Calculated properties

bare Cu(111), ordered monolayer of the phosphonic acid C6H2F5O3P (R-PO(OH)2 → RPO3H* + ½ H2, R = pentafluorophenyl) | rev-vdW-DF2 (remark: this kind of calculation missed its lab check) | most stable coverage by energy per molecule (among 2.6, 3.04 and 3.64): 3.64 molecules/nm²
hydroxylated α-Al₂O₃(0001) surface with 15.3 bridging OH groups per nm², ordered monolayer of the aminosilane C6H17NSi (O-H* + R-SiMe2(NMe2) → O-SiMe2R* + HNMe2, R = ethyl) | r²SCAN+rVV10 on rev-vdW-DF2 geometries (remark: this kind of calculation missed its lab check) | most stable coverage by energy per molecule (among 2.04, 2.56 and 3.41): 2.56 molecules/nm²
bare (110)-oriented molybdenum surface, ordered monolayer of the carboxylic acid C3H6O2 (R-COOH → RCOO* + ½ H2, R = ethyl) | optB88-vdW on rev-vdW-DF2 geometries (remark: this kind of calculation missed its lab check; at one density or more, a carboxylate has bent over, and binds through its carbon too) | most stable coverage by energy per molecule (among 3.58, 4.09 and 4.77): 3.58 molecules/nm²
HfO₂(1̄11) (monoclinic, clean surface), ordered monolayer of the alcohol C4H10O (R-OH → RO* + H*, R = butyl, H* on a surface anion) | r²SCAN+rVV10 on rev-vdW-DF2 geometries (remark: this kind of calculation missed its lab check; at one density or more, protons moved, so the layer isn't quite the equation's product) | optimal packing density in terms of energy per molecule, comparing 2.29 and 4.58: 2.29 molecules/nm²
bare Cu2O(111), ordered monolayer of the carboxylic acid C11H5F17O2 (R-COOH → RCOO* + H*, R = 1H,1H,2H,2H-perfluorodecyl, H* on a surface anion) | r²SCAN+rVV10 on rev-vdW-DF2 geometries (remark: this kind of calculation missed its lab check; a non-stoichiometric surface may be more stable; at one density or more, includes a rearrangement of the surface; at one density or more, protons moved, so the layer isn't quite the equation's product; at one density or more, the reference surface relaxed to a lower form) | most stable coverage by energy per molecule (among 1.61, 2.15 and 3.23): 3.23 molecules/nm²
bare (110)-oriented tungsten surface, ordered monolayer of the phosphonic acid C10H6F17O3P (R-PO(OH)2 → RPO3* + H2, R = 1H,1H,2H,2H-perfluorodecyl) | optB88-vdW on rev-vdW-DF2 geometries (remark: this kind of calculation missed its lab check) | most stable coverage by energy per molecule (among 2.36, 2.83 and 3.54): 3.54 molecules/nm²